With DFT (r2SCAN), we obtain for BaBiSbSe₂ (P4/nmm) a mass per unit volume of 6.52 g/cm^3, an energy above the convex hull of competing phases of 176 meV/atom, a cohesion energy of 3.33 eV/atom and a DOS(EF) of 0.36 per eV per atom. With DFT (r2SCAN), we obtain for the (111) facet of Ag₂CuAsS₄ (I-42m) (remark: may be polar) a specific surface energy of 0.33 J/m^2. With r²SCAN+rVV10, we obtain for Zr₂PON (Pmma) a heat of formation of -2.28 eV/atom. Calculations on Mg₂NiP₂ (Immm) with r²SCAN+rVV10 yield a heat of formation of -0.63 eV/atom.